First-principles data

Calculations on an O-atom adlayer on PtSi(011) (Si-terminated) (b < a < c, 5.1 × 10¹⁴ cm⁻² O) with RPBE on rescaled rev-vdW-DF2 geometries (remark: the same calculation in rev-vdW-DF2 missed its lab check on pure metals; the layer reconstructs the surface, and other reconstructions may be lower) yield an average binding energy per O with μ_O = E(H2O, g) − E(H2, g), negative if exothermic of -0.80 eV.
Calculations on the recoil ejection of F from the surface of a-InGaZnO4 dosed with 1.7 HF per nm², starting from the bare surface (1.16 nm² slab at 0 K, F launched at 6.48 eV along the outward normal from 0.36 Å below the top atom, 1 bond to substrate Ga, single run) with r2SCAN molecular dynamics (remark: a learned potential made the glass) yield a m(F) within the atomic spheres at t = 6.85 fs of 0.00 Bohr magnetons, a m(F) within the atomic spheres at t = 14.69 fs of 0.00 Bohr magnetons, a m(F) within the atomic spheres at t = 23.61 fs of 0.00 Bohr magnetons, a m(F) within the atomic spheres at t = 34.11 fs of 0.36 Bohr magnetons, a m(F) within the atomic spheres at t = 46.11 fs of 0.45 Bohr magnetons and a m(F) within the atomic spheres at t = 59.61 fs of 0.50 Bohr magnetons.
Calculations on an As vacancy with added H near the Al2O3/As-terminated GaAs(001) interface (0.7 Å below the upper Al2O3/As-terminated GaAs(001) interface (interface 1), in the GaAs) with HSE (remark: one site in one model; its depth differs with its charge; this method missed its lab check) yield an A_iso(75As) of the atom with the highest spin population, q = -1 of -22.9 MHz.
With HSE, we obtain for Zr_Al–F_O in α-aluminum oxide (space group R-3c) (charge +1, spin 1/2, about C1 symmetry, nucleus: Zr with 5 O at 1.99 to 2.16 Å and 1 F at 2.12 Å, part of the defect and with the most spin) (remark: hardly checked against measurements for such a metal; much of the isotropic part may be the PAW potential's error; the isotropic part is numerically unsure by about 3 MHz; the orbital term is left out, and may be large; the isotropic part lacks core polarization) a ⁹¹Zr hyperfine interaction tensor eigenvalue closest to zero of 104 MHz, an A(⁹¹Zr) principal value (middle in magnitude) of 115 MHz and a largest-magnitude principal value of the ⁹¹Zr hyperfine tensor of 186 MHz.
With r²SCAN, we obtain for Na migration by the interstitial mechanism in Ti2N (space group P42/mnm) (remark: not checked against measurements) a diffusion barrier along [001] of 0.07 eV, a migration barrier in all three dimensions of 2.30 eV and a highest saddle-point energy along the Na diffusion path relative to bulk Na of 6.23 eV.
With rev-vdW-DF2, we obtain for N absorbed interstitially just under the (110) surface of Cu (1.8 N atoms/nm², lowest-energy site 2.15–4.3 Å below the surface) (remark: this method missed its lab check on pure metals) a reaction energy ΔE for NH3(g) → absorbed N + 3/2 H2(g) (ΔE < 0 exothermic) of 2.77 eV and an energy difference ΔE with respect to N at the surface adsorption site of 1.00 eV.
With LAK on r2SCAN geometries, we obtain for a metal with a share of the trapped electrons at an O vacancy (charge 0) in amorphous mixed oxide of indium, gallium and zinc in the atomic proportions 2:1:1 (remark: such values missed their lab check; a learned potential made the glass; some sites may ionize in a larger cell) a ⁷¹Ga nuclear quadrupole coupling constant C_Q (largest absolute value, 21 sites with Ga in that position) of 33.2 MHz, a 1σ variability of the ⁷¹Ga QCC magnitude (C_Q) among 21 Ga sites of 5.6 MHz, a mean ⁷¹Ga quadrupolar coupling strength C_Q (magnitude) over 18 sites bonded to 3 O of 20.6 MHz and a mean ⁷¹Ga quadrupolar coupling strength C_Q (magnitude) over 3 sites bonded to 4 O of 17.4 MHz.
Calculations on an O atom (bonded to 2 In and 2 Zn; 3.33 Å from the defect) at interstitial H (charge +1; as a hydroxyl; nearest metals Zn at 2.3 Å, Zn at 2.5 Å, Zn at 2.5 Å, Zn at 2.5 Å and In at 2.6 Å) in amorphous In-Zn-O with In:Zn = 1:3 with r²SCAN (remark: not checked against measurements; a learned potential made the glass; without the cell's charged background, about 0.2 eV higher per unit of positive charge; with the core hole its sign may differ) yield an O 1s BE shift (initial state only) vs. mean O BE of the defect-free film of 0.63 eV and a ΔEB(O 1s, initial state) with respect to the same site in the defect-free cell of 0.10 eV.
Calculations on the reaction O-H* + O-Zr(NEtMe)3* → (O)2Zr(NEtMe)2* + HNEtMe (later ligand exchange; following O-H* + Zr(NEtMe)4 → O-Zr(NEtMe)3* + HNEtMe; the grafted Zr is bonded to one O and one OH of the surface) on hydroxylated hexagonal La2O3(0001) surface with 10.0 OH/nm² (1.20 nm² simulation cell) with rev-vdW-DF2//r2SCAN+rVV10 (remark: not checked against measurements) yield a reaction energy with products at infinite separation of 0.20 eV, a ΔEr at the best site identified, products at infinite separation of 0.11 eV, a ΔE(ads. products), pre-desorption reaction energy of -0.48 eV and a desorption energy of the volatile product of 0.68 eV.
Calculations on the reaction AlH(CH3)2* → AlH(CH3)* + CH3* on the Al/Ir termination of IrAl(110) precovered by PF3 at 2.9 per nm² (periodic surface cell of 1.02 square nanometres) with rev-vdW-DF2 (remark: this method puts whole depositions too far uphill; a bond is so stretched that an adsorbate may be little more than its pieces) yield a ΔrE for separately adsorbed species of -0.38 eV.
With RPBE//r2SCAN+rVV10, we obtain for the reaction BCl3(g) → BCl2* + Cl* (dissociative adsorption) at two bonded surface atoms (bare Ge and bare Ge) on H-terminated Ge(110) except at the reaction site (1.36 nm² simulation cell) (remark: not checked against measurements) a pre-reaction adsorption energy, negative when bound of 0.23 eV and an energy of the product relative to the separated reactants of -0.31 eV.
With r²SCAN, we obtain for oxygen vacancy with incorporated hydrogen near the interface between amorphous HfO2 and the amorphous Al2O3 beneath it (within non-crystalline HfO2, 0.9 Å from interface no. 1) (remark: one site in one model; its depth differs with its charge; not checked against measurements) a binding energy with respect to atomic H (positive = exothermic binding) at EF = EC of amorphous HfO2 of 3.40 eV.